DFT results

At the r2SCAN level, W segregated at the Σ5 (210)[001] symmetric tilt grain boundary in fcc Cu (preferred segregation site, areal solute density 1/0.86 nm⁻²) shows a distance from the W solute to the nearest Cu atom of 2.62 Å, a Bader charge on the W solute atom of 0.62 e, a m_Hirshfeld of the W solute of 0.00 Bohr magnetons and a Voronoi volume of the W solute of 13.8 Å3.